DFT results

compound  space group  system  theory  remark  result
1T-ZrTe2  -  Lu_Zr center, substituted fraction x = 1/9  optB88-vdW  -  density of electronic states g(E) within roughly 0.4 eV on either side of the Fermi level 0.265 states/eV per atom
tetragonal Pd9Sn2Bi  #123  -  MS2  doubtful: it includes the strain energy of another functional's geometry  formation energy per atom -0.5 eV atom⁻¹
tetragonal TbTi2Ga4(101) surface  #139  12.6 Å thick  DFT (PBEsol)  -  surface energy 1.5 J m-2
orthorhombic CsAu2P(110) surface  #63  8.7 Å thick  BLYP  -  ionization energy 3.1 eV
monoclinic MgZn3S2Te2  #6  -  HSE06 hybrid DFT  -  calculated largest gap near EF 1.638 eV; calculated ε(lowest unoccupied) − ε(highest occupied) 1.638 eV
Zr6CoRu3Sn6  P-6  -  r2SCAN meta-GGA  -  formation energy per atom -0.5 eV atom⁻¹
cubic BaAgSn  #198  -  r2SCAN meta-GGA  -  density of electronic states g(E) within roughly 0.4 eV on either side of the Fermi level 0.536 states/eV per atom
Cd2Hg2ZnS5  Cm  -  DFT (PBEsol)  -  me* 0.06 m₀
orthorhombic Li4CuNCl2  #71  -  DFT-LDA  -  hole effective mass (harmonic mean over directions) 0.998 m₀; arithmetic mean of the Voigt and Reuss shear moduli 25.12 GPa; VRH Young's modulus 63.48 GPa; Poisson's ratio from the Hill-averaged bulk and shear moduli 0.264; aggregate compressional wave velocity VP 5.597 km/s
orthorhombic TiHf2NbO8  #65  Va_O^{×} center (next to 2 Hf and 1 Ti), periodic cell with 24 atoms  AM05  -  total magnetization of the cell 2 μ_B; largest atomic spin magnetic moment 0.695 μ_B
monoclinic Hf6C5O  #12  Va_Hf^{×} center (site 1 of 2), periodic cell with 36 atoms  r2SCAN meta-GGA  -  density of electronic states g(E) within roughly 0.4 eV on either side of the Fermi level 0.149 states/eV per atom
rhombohedral Ca3ZnMnO6  #167  Mg_Zn center, substituted fraction x = 1/4  HISS  not the ground state  calculated largest gap near EF 4.880 eV; calculated ε(lowest unoccupied) − ε(highest occupied) 4.880 eV; total magnetization of the cell 12 μ_B; largest atomic spin magnetic moment 2.782 μ_B
tetragonal FePtCu2  #99  -  PBEsol+DMFT  -  largest paramagnetic-state d-shell local moment at long times 2.414 μ_B; instantaneous d-shell moment (maximum over sites) 2.676 μ_B
monoclinic Na5Cl4Br(110) surface  #12  3.8 Å thick  DFT-LDA  -  conduction band minimum below the vacuum level 2.7 eV
Hf2Au3Cu  -  (110) film, ~7 Å thick  BEEF-vdW  -  WF 4.6 eV
tetragonal GeSe2  #122  Sc_Ge center, substituted fraction x = 1/10  PET-OMat-S (machine-learned potential)  -  substitution energy E_sub -2.1 eV